Computed values

compound, space group, system, functional, V/N [Å^3/atom]
HfV2SiC4, P3m1, -, PET-OMAD-S (machine-learned potential), 11.9
Mg2LaWO6, "R3, no. 146", -, SevenNet-0 (machine-learned potential), 12.3
4H-stannic sulfide, -, +1% axial strain in the [11-20] direction, rev-vdW-DF2, 23.2
LuCu2O4, "I4_1/a, no. 88", -1% axial strain in the [001] direction, r2SCAN, 10.5